At the rev-vdW-DF2 level, Al(Me-amd)Cl2 adsorbed on Al/Cu-terminated θ-CuAl2(101) (Me-amd: N,N'-dimethylacetamidinate) (remark: this method missed its lab check; some starts fell apart, so it may be short-lived) shows an adsorption energy (negative if bound) of -1.53 eV and a formation energy (against Al(s), CH4(g), NH3(g), HCl(g) and H2(g)) of -0.58 eV.

According to RPBE//rev-vdW-DF2, the reaction SiH3N(CH3)2* → SiH2N(CH3)2* + H* on Si-terminated tetragonal MoSi2(112) precovered with 3.6 (Cp) per nm² (1.65 nm² cell) (remark: the layer rearranges into a higher form than its reference, and a lower one may exist; the search may have missed a lower arrangement of the layer; it binds differently on the clean surface; the clean surface's cell may differ in width) has an energy of the transition state less that on the clean surface, both relative to the gas of 2.11 eV.

According to r2SCAN+rVV10//rev-vdW-DF2, a SiHI2 adsorbate on Si-terminated CoSi2(111) bearing 9.0 Cl atoms nm⁻² (in-plane cell area 1.12 nm²) (remark: the same calculation in rev-vdW-DF2 missed its lab check on clean surfaces; may include a further rebuilding of the surface) has a formation energy (against HI(g), SiH4(g) and H2(g)) of -0.75 eV.

At the optB88-vdW//rev-vdW-DF2 level, the reaction Mo((CH3)3CN)2(N(CH3)2)2* → Mo((CH3)3CN)(N(CH3)2)2* + (CH3)3CN* on Mo(110) precovered with 2.3 (CH3)3CN per nm² (in-plane cell area 1.75 nm²) (remark: the same calculation in rev-vdW-DF2 missed its lab check on clean surfaces' barriers) shows an activation barrier from the adsorbed reactant of 1.02 eV.

At the HSE06-D3(BJ)//r2SCAN+rVV10 level, the etch step (*Ge)SiH2Cl + H(g) → *Ge• + SiH3Cl(g) (H• breaking the last Si-Ge back bond, from the Si side) on Ge(111), with one H on each top Ge atom (1.25 nm² cell) (remark: this method missed its lab check on barriers; no saddle was found; semilocal DFT tends to lower or remove radicals' barriers) shows an overall barrier (largest rise from any state to a later one, desorption included) of 0.39 eV.

At the DD-PBE0 on HSE06 geometries level, Va_Ga-Si_Ga in cubic gallium arsenide (charge 0, spin 1, about C1 symmetry, nucleus: As with 4 Ga at 2.45 to 2.48 Å, 4.02 Å from the atom with the most spin) (remark: the ground state is unsure; the isotropic part lacks core polarization) shows an isotropic ⁷⁵As hyperfine coupling a of 11.0 MHz and an axial ⁷⁵As hyperfine coupling b (A∥ = a + 2b) of 8.50 MHz.

According to collision-limit rate theory on ωB97M-V//ωB97X-D3(BJ), the vapor-phase ligand metathesis of TiHF3 with AlH3 giving TiH2F2 and AlH2F (remark: not checked against measurements; no saddle was found, and the real rate may be far lower; one step's saddle wasn't found in DFT) has a log10 of an upper bound on the reaction probability per collision (100 °C, high-pressure limit) of -2.7, a log10 of an upper bound on the reaction probability per collision (200 °C, high-pressure limit) of -1.9, a log10 of an upper bound on the reaction probability per collision (300 °C, high-pressure limit) of -1.5 and a log10 of an upper bound on the reaction probability per collision (400 °C, high-pressure limit) of -1.1.

According to RPBE, an In dangling bond (back-bonded to two P and one O) near the Al2O3/In-terminated InP(001) interface (0.5 Å into the InP from interface 1, the upper cation-terminated (001) face of InP against Al2O3, total charge 0, reaction: In• + H2 → In-H + H) (remark: one path at one site in one model; not checked against measurements) has a reaction energy from separated reactants to separated products of 2.05 eV.

According to r2SCAN on r2SCAN+rVV10 geometries, a surface O atom (bonded to Ti, and to Ti of the adsorbate; 0.4 Å below the adsorbate-free surface's top heavy atom) beside the adsorbed product of the step O-H* + TiI4 → O-TiI3* + HI on hydroxylated anatase TiO2(001), with 4.7 terminal OH per nm² (coverage 0.78 per nm²) (remark: the real surface's full reconstruction is left out; the product may have lower forms) has a Bader charge of O (ground state) of -1.09 e and a Bader charge of O (with the core hole, counting its charge) of -0.71 e.

At the r2SCAN with half a core hole level, an O atom (neighbours Zn at 1.89 Å (which has 4 O), Zn at 1.95 Å (4 O), Zn at 1.98 Å (4 O), Zn at 2.05 Å (4 O); 3.9 Å from the defect) at an O vacancy (charge +2; the missing O was bonded to 2 In and 2 Zn; nearest metals In at 2.2 Å, Zn at 2.2 Å, In at 2.4 Å, Zn at 2.5 Å and Zn at 3.2 Å) in amorphous indium-zinc oxide (1:5 In:Zn) (remark: such values missed their lab check; a learned potential made the glass; the structure isn't a minimum in HSE06) shows a shift of the onset of the O K-edge absorption (relative to the same atom without the defect) of 0.30 eV and a shift of the centroid of the O K-edge absorption (relative to the same atom without the defect) of 0.02 eV.

At the PBEsol on HSE06 geometries level, the point defect Be_Al in corundum (alumina) (charge +2, spin 3/2, about C3 symmetry, nucleus: Al with 6 O at 1.83 to 2.00 Å, 1.9 Å from the atom with the most spin, mean of 3 alike) shows a quadrupole coupling eQVzz/h of ²⁷Al of -2.12 MHz and a net spin on the atom (in its Voronoi cell) of -0.004 electrons.

At the r2SCAN-D4/SMD//B3LYP-D4 with no outer waters and a literature proton hydration energy level, the acid–base equilibrium [Pt(C6H5N3)(H2O)3]²⁺ ⇌ H⁺ + [Pt(C6H5N3)(OH)(H2O)2]⁺ in aqueous medium (ligand, in any protonation state: benzotriazole) (remark: the same calculation in ωB97M-V/SMD missed its lab check; the method's mean absolute error on like measurements is 4.0 log units) shows a pKa at 25 °C of -3.0.

According to LAK on r2SCAN geometries, an O atom (bonded to 1 In and 2 Ga at 1.82 to 2.10 Å) (the 3rd highest in coupling of 3 such) in amorphous In-Ga-Zn-O (In:Ga:Zn = 1:2:1) (melt-quench model no. 5, without defects) (remark: such values missed their lab check; a learned potential made the glass) has a quadrupole coupling C_Q of ¹⁷O of 3.54 MHz.

According to r2SCAN-D4/SMD//B3LYP-D4, the H3O⁺-assisted aqueous hydrolysis of the Sc-O bond in the Sc silicate cluster Sc(OH)2(H2O)-OSi(OH)3 (1 M etchant, +3 explicit H2O, hydrolytic cleavage) (remark: this method missed its lab check; includes the metal's uptake of water; the metal may hold too few waters; forms with a further bridge, which can be much lower, were left out) has a Gibbs energy of the reactant complex relative to the separated reactants (25 °C) of -75.9 kJ/mol, a Gibbs energy of the transition state relative to the separated reactants (Sc-O breaks, 25 °C) of -26.2 kJ/mol and a Gibbs energy of the product complex relative to the separated reactants (25 °C) of -61.6 kJ/mol.

According to LC-ωPBE-D3(BJ)/SMD//B3LYP-D4, cleavage of the Si–O bond in Si(CH3)(OH)2-OSiH3, a molecular model of low-k organosilicate glass, by the HF2⁻ ion in water (with 6 extra explicit water molecules and 1 M etchant, via an associative route) (remark: this method missed its lab check) has a Gibbs energy barrier at 25 °C (largest rise from the reactants or any minimum reached first) of 63.4 kJ/mol and a log10 of the Eyring rate per bond in s⁻¹ (25 °C, 1 mol/L of etchant) of 1.7.

At the DD-PBE0 on HSE06 geometries level, W_Hf-Sr_Hf in m-hafnium oxide (charge +1, spin 1/2, about C1 symmetry, nucleus: Sr with 7 O at 2.33 to 2.47 Å, part of the defect, 2.37 Å from the atom with the most spin) (remark: this charge is never the stable one; the isotropic part lacks core polarization) shows an isotropic ⁸⁷Sr hyperfine coupling a of -16.2 MHz and an axial ⁸⁷Sr hyperfine coupling b (A∥ = a + 2b) of -5.23 MHz.

At the rev-vdW-DF2 level, SiF4 adsorbed on Si-terminated NbSi2(10-12) precovered with 5.2 Cl per nm² (1.53 nm² cell) shows a net Bader charge on the adsorbate of -0.04 e, a work function change on adsorption of 0.04 eV and a highest harmonic wavenumber of the adsorbate of 985 cm-1.

According to rev-vdW-DF2, CH3OH* → CH2OH* + H* on Rh(211) precovered with 2.8 CH2CHCH2/nm² (in-plane cell area 1.07 nm²) has a C-H distance in the transition state (breaking bond) of 1.48 Å, a magnitude of the transition state's imaginary frequency (rigid slab) of 923 cm-1, a net Bader charge on the adsorbate in the transition state of -0.02 e and a zero-point correction to the forward barrier of -0.16 eV.

According to HSE06, the point defect Tc_Al in 2H-aluminum nitride (N↑ − N↓ equivalent to 1 μB at q = +1 and 0 μB at q = 0) (remark: such values missed their lab check) has a relaxation energy (charge +1, from the geometry of charge 0) of 0.69 eV, a Huang Rhys factor (charge +1, from the geometry of charge 0) of 12, an effective phonon energy (charge +1, along the +1/0 configuration coordinate) of 47 meV, a relaxation energy (charge 0, from the geometry of charge +1) of 0.68 eV, a Huang Rhys factor (charge 0, from the geometry of charge +1) of 12 and an effective phonon energy (charge 0, along the +1/0 configuration coordinate) of 46 meV.

According to CCSD(T)//ωB97X-D3(BJ), the gas-phase ion-pair formation e⁻ + AlBr3(PMe3) → AlBr2(PMe3)⁺ + Br⁻ + e⁻ (remark: not checked against measurements) has a thermochemical threshold energy at 0 K of 6.90 eV.

At the LC-ωPBE-D3(BJ)/SMD//B3LYP-D4 level, the Si-Si cleavage step of SiGe etching by aqueous HF (modeled with the SiF3-Si(SiH3)2GeH3 cluster) (with 3 extra explicit water molecules and 1 M etchant, via an associative route) (remark: this method missed its lab check; B3LYP-D4 and ωB97M-V disagree, so the saddle may be misplaced) shows a Gibbs energy barrier at 25 °C (largest rise from the reactants or any minimum reached first) of 107.1 kJ/mol and a log10 of the Eyring rate per bond in s⁻¹ (25 °C, 1 mol/L of etchant) of -6.0.

At the r2SCAN level, an O atom (bonded to 3 In and 1 Ga; to 1 In and 2 Ga without the defect; 2.32 Å from the defect) at an O vacancy (charge +2; the missing O was bonded to 1 In and 2 Ga; nearest metals Ga at 2.1 Å, In at 2.3 Å, Ga at 2.4 Å, Ga at 3.0 Å and In at 3.5 Å) in amorphous indium-gallium oxide (1:1 In:Ga) (remark: such values missed their lab check; a learned potential made the glass) shows a quadrupole coupling C_Q of ¹⁷O of 3.70 MHz and a field-gradient asymmetry η of 0.78.

At the PBEsol ΔSCF on r2SCAN+rVV10 geometries level, a C atom (in C8H21N2Si; bonded to N and 3 C; one of 2 alike) of reacted SiH2(NHtBu)2 (split into C8H21N2Si (on Cu and O) and OH (with O from the slab, with no bond to the surface)) on bare Cu2O(111) surface (adsorbate coverage of 0.81 per nm²) (remark: not checked against measurements; another termination may be more stable; the surface is metastable, as it has a lower form; includes a rearrangement of the slab; other products may be lower) shows a core-level C 1s binding-energy shift (relative to C bonded to N and 3 C in gaseous SiH2(NHtBu)2) of 0.10 eV.

According to ωB97M-V/SMD//B3LYP-D4, the aqueous cleavage of the Si-N bond of SiF3-N(CH3)SiH3 (a cluster model of SiCN) by HF with H3O⁺ (3 further explicit waters, etchant at 1 mol/L, its parts already together, associative path) (remark: this method missed its lab check; rough, as its top isn't a saddle; ωB97M-V's Si-N barriers are far below those from measured etch rates) has a gas-phase electronic part of the Gibbs energy barrier at 25 °C of 27.4 kJ/mol, a continuum solvation part of the Gibbs energy barrier at 25 °C of 49.9 kJ/mol, a zero-point part of the Gibbs energy barrier at 25 °C of -14.1 kJ/mol, a thermal enthalpy part of the Gibbs energy barrier at 25 °C of 8.3 kJ/mol and an entropic (-TΔS) part of the Gibbs energy barrier at 25 °C of -19.9 kJ/mol.